Calculated properties

formula & space group & theory & Debye temperature from elastic constants [K] \\
\hline
In2Si2O7 & C2/m & DFT (PBEsol) & 518.7 \\